Formula & Case & Theory & Δz(GeCl, t = 165.79 fs) [Å] & Δz(GeCl, t = 209.79 fs) [Å] & Δz(GeCl, t = 260.39 fs) [Å] \\
\hline
(100) germanium substrate, originally bare with buckled dimers in a p(2×2) pattern, that has taken up 0.8 × 10¹⁴ HCl/cm² & recoil ejection of GeCl from the surface, single trajectory, recoil energy 6.716 eV, whole GeCl group kicked along the outward surface normal, 3 Ge–Ge bonds to the surface, group's Ge atom 2.04 Å below the topmost atom, 1.28 nm² cell, 0 K & r2SCAN molecular dynamics & 3.52 & 4.02 & 4.51 \\